DFT results

We ran GGA-PBEsol on the P$_{N}$ defect in Ti$_{2}$ZnN MAX phase (1 in every 8 substituted) and found that its density of states within about 0.4 eV of the Fermi energy is 0.572 states/eV per atom.

When the As$_{i}$ (q = 0) defect in Ca$_{8}$As$_{5}$P [I$\bar{4}$] (cell size N$_{atoms}$ = 28) is calculated with SCAN, the density of states within about 0.4 eV of the Fermi energy is 0.232 states/eV per atom.